Computed values

According to r²SCAN with HSE06's shift, In<sub>0.62</sub>Zn<sub>0.25</sub>Si<sub>0.13</sub>O<sub>1.44</sub> glass (remark: a learned potential made the glass) has a refractive index (633 nm) of 2.007.

According to r²SCAN with HSE06's shift, Ge<sub>0.36</sub>Te<sub>0.35</sub>As<sub>0.29</sub> glass (remark: a learned potential made the glass; this method failed a lab check: Tauc gap, between like materials) has a calculated Tauc gap of 0.617 eV.

According to r²SCAN+rVV10, non-crystalline Hf13.1Ta11.5La8.2O67.2 (remark: a learned potential made the glass) has a volumetric mass density of 8.172 g/cc, a tensile modulus of 109 GPa, a ⟨CN_cation⟩ of 6.45, an average bond length d<sub>avg</sub> of 2.184 Å and an energy of formation ΔE<sub>f</sub> of -3.51 eV per atom.

At the r²SCAN+rVV10 level, Sn<sub>0.52</sub>In<sub>0.31</sub>Si<sub>0.11</sub>Ga<sub>0.06</sub>O<sub>1.81</sub> glass (remark: a learned potential made the glass) shows a volumetric mass density of 6.130 g/cc, a tensile modulus of 118 GPa, a ⟨CN_cation⟩ of 5.57, an average bond length d<sub>avg</sub> of 2.054 Å and an energy of formation ΔE<sub>f</sub> of -1.90 eV per atom.

At the r²SCAN+rVV10 level, amorphous Si51Mg23Al21B5 oxide (remark: a learned potential made the glass) shows a volumetric mass density of 2.588 g/cc, a tensile modulus of 87.1 GPa, a ⟨CN_cation⟩ of 4.18, an average bond length d<sub>avg</sub> of 1.755 Å and an energy of formation ΔE<sub>f</sub> of -3.00 eV per atom.

At the r²SCAN with HSE06's shift level, Pb<sub>0.26</sub>Al<sub>0.17</sub>Bi<sub>0.12</sub>Te<sub>0.45</sub>O<sub>1.59</sub> glass (remark: a learned potential made the glass) shows a calculated Tauc gap of 3.48 eV and a refractive index (633 nm) of 2.147.

According to a learned potential, amorphous Ge33Si14Te39.2Se13.8 has a volumetric mass density of 4.684 g/cc, a number of atoms per unit volume of 31.76 atoms/nm³ and a mean coordination number ⟨r⟩ of 2.973.

At the r²SCAN+rVV10 level, amorphous Hf64Mg19Nb10Al7 oxide (remark: a learned potential made the glass) shows a volumetric mass density of 7.828 g/cc, a tensile modulus of 139 GPa, a ⟨CN_cation⟩ of 6.04, an average bond length d<sub>avg</sub> of 2.068 Å and an energy of formation ΔE<sub>f</sub> of -3.49 eV per atom.

At the r²SCAN level, tin indium zinc oxide glass (In/(Sn+In+Zn) = 0.36, Zn/(Sn+In+Zn) = 0.11) (remark: a learned potential made the glass) shows a zero-frequency dielectric constant of 14.1.

At the r²SCAN+rVV10 level, amorphous La73Y18Ba9 oxide (remark: a learned potential made the glass) shows a volumetric mass density of 5.914 g/cc, a tensile modulus of 72.7 GPa, a ⟨CN_cation⟩ of 6.10, an average bond length d<sub>avg</sub> of 2.446 Å and an energy of formation ΔE<sub>f</sub> of -3.59 eV per atom.

According to r²SCAN with HSE06's shift, Hf<sub>0.73</sub>Al<sub>0.22</sub>Ti<sub>0.05</sub>O<sub>1.89</sub> glass (remark: a learned potential made the glass) has a calculated Tauc gap of 4.62 eV and a refractive index (633 nm) of 2.037.

At the r²SCAN+rVV10 level, amorphous Nb50Te50 oxide (remark: a learned potential made the glass) shows a volumetric mass density of 4.881 g/cc, a tensile modulus of 53.5 GPa, a ⟨CN_cation⟩ of 4.79, an average bond length d<sub>avg</sub> of 1.955 Å and an energy of formation ΔE<sub>f</sub> of -2.04 eV per atom.

According to r²SCAN with HSE06's shift, Te<sub>0.49</sub>Sb<sub>0.4</sub>Ge<sub>0.11</sub> glass (remark: a learned potential made the glass) has a refractive index (1550 nm) of 5.238.

At the r²SCAN with HSE06's shift level, amorphous La45Si35Al20 oxide (remark: a learned potential made the glass) shows a refractive index (633 nm) of 1.804.

At the r²SCAN with HSE06's shift level, germanium-arsenic-selenium glass (10 at.% Ge, 50 at.% As and 40 at.% Se) (remark: a learned potential made the glass) shows a refractive index (1550 nm) of 3.069.

According to r²SCAN+rVV10, SiNH glass (atomic ratio Si:N:H = 43:25:32, 2.305 g/cc) (remark: a learned potential made the glass) has a tensile modulus of 109 GPa, an average bond length d<sub>avg</sub> of 1.924 Å, an energy of formation ΔE<sub>f</sub> of -0.389 eV per atom and a P of 2.6 GPa.

At the r²SCAN+rVV10 level, In<sub>0.5</sub>Hf<sub>0.3</sub>Ga<sub>0.2</sub>O<sub>1.65</sub> glass (remark: a learned potential made the glass) shows a volumetric mass density of 7.296 g/cc, a tensile modulus of 105 GPa, a ⟨CN_cation⟩ of 5.52, an average bond length d<sub>avg</sub> of 2.087 Å and an energy of formation ΔE<sub>f</sub> of -2.45 eV per atom.

According to r²SCAN with HSE06's shift, Se<sub>0.65</sub>Sb<sub>0.22</sub>Ge<sub>0.13</sub> glass (remark: a learned potential made the glass; this method failed a lab check: Tauc gap, between like materials) has a calculated Tauc gap of 1.64 eV.

At the r²SCAN+rVV10 level, Ta<sub>0.5</sub>Lu<sub>0.33</sub>Hf<sub>0.17</sub>O<sub>2.08</sub> glass (remark: a learned potential made the glass) shows a volumetric mass density of 8.627 g/cc, a tensile modulus of 112 GPa, a ⟨CN_cation⟩ of 6.17, an average bond length d<sub>avg</sub> of 2.096 Å and an energy of formation ΔE<sub>f</sub> of -3.38 eV per atom.

At the r²SCAN with HSE06's shift level, amorphous Si95Mg5 oxynitride with 51% N (remark: a learned potential made the glass) shows a calculated Tauc gap of 4.71 eV and a refractive index (633 nm) of 1.787.

At the r²SCAN with HSE06's shift level, Zn<sub>0.8</sub>Ga<sub>0.14</sub>Sn<sub>0.06</sub>O<sub>x</sub> glass (remark: a learned potential made the glass) shows a refractive index (633 nm) of 2.030.

According to r²SCAN+D3, Te<sub>0.59</sub>As<sub>0.27</sub>Ge<sub>0.14</sub> glass (remark: a learned potential made the glass) has a calculated energy gap excluding band tails of 0.98 eV.

At the r²SCAN+rVV10 level, zirconium silicon hafnium barium oxynitride glass (Zr<sub>0.34</sub>Si<sub>0.26</sub>Hf<sub>0.23</sub>Ba<sub>0.17</sub>O<sub>1.135</sub>N<sub>0.463</sub>) (remark: a learned potential made the glass) shows a volumetric mass density of 5.849 g/cc, a tensile modulus of 109 GPa, a ⟨CN_cation⟩ of 5.82, an average bond length d<sub>avg</sub> of 2.228 Å and an energy of formation ΔE<sub>f</sub> of -2.85 eV per atom.

According to r²SCAN with HSE06's shift, Sn<sub>0.35</sub>Zn<sub>0.27</sub>Al<sub>0.2</sub>Ga<sub>0.18</sub>O<sub>1.54</sub> glass (remark: a learned potential made the glass) has a refractive index (633 nm) of 1.939.

At the r²SCAN level, amorphous Sn53Ge30In17 oxide (remark: a learned potential made the glass) shows a zero-frequency dielectric constant of 13.0.

According to r²SCAN, Al<sub>0.6</sub>B<sub>0.4</sub>O<sub>x</sub> glass (remark: a learned potential made the glass) has a zero-frequency dielectric constant of 6.30.

At the r²SCAN+rVV10 level, Si<sub>0.57</sub>N<sub>0.25</sub>H<sub>0.09</sub>O<sub>0.09</sub> glass (2.369 g/cc) (remark: a learned potential made the glass) shows a tensile modulus of 115 GPa, an average bond length d<sub>avg</sub> of 1.984 Å, an energy of formation ΔE<sub>f</sub> of -0.685 eV per atom and a P of -1.4 GPa.

At the r²SCAN level, amorphous Si81Ca19 oxynitride with 73% N (remark: a learned potential made the glass) shows a zero-frequency dielectric constant of 9.80.

According to r²SCAN+rVV10, amorphous Ti65Hf35 oxide (remark: a learned potential made the glass) has a volumetric mass density of 6.007 g/cc, a tensile modulus of 128 GPa, a ⟨CN_cation⟩ of 5.90, an average bond length d<sub>avg</sub> of 2.003 Å and an energy of formation ΔE<sub>f</sub> of -3.44 eV per atom.

According to r²SCAN+rVV10, CH glass (2.296 g/cc) (remark: a learned potential made the glass) has a tensile modulus of 300 GPa, a mean coordination of 3.82, an average bond length d<sub>avg</sub> of 1.491 Å, an energy of formation ΔE<sub>f</sub> of 0.204 eV per atom and a P of 35 GPa.

According to r²SCAN, aluminum magnesium oxynitride glass (Al<sub>0.53</sub>Mg<sub>0.47</sub>O<sub>1.137</sub>N<sub>0.086</sub>) (remark: a learned potential made the glass) has a zero-frequency dielectric constant of 8.92.

At the r²SCAN level, Nb<sub>0.73</sub>La<sub>0.2</sub>Si<sub>0.07</sub>O<sub>2.27</sub> glass (remark: a learned potential made the glass) shows a zero-frequency dielectric constant of 22.1.